DFT results

crystal; symmetry; method; field gradient Vzz (Tc) [×10²¹ V/m²]; field gradient's asymmetry (Tc); quadrupole coupling size (Tc) [MHz]; highest NQR line (Tc) [MHz]; field gradient Vzz (P) [×10²¹ V/m²]; field gradient's asymmetry (P)
C12H36Br2P4Tc; I-42m, no. 121; r2SCAN+rVV10; -27.8; 0.68; 86.7; 13.9; -9.12; 0.08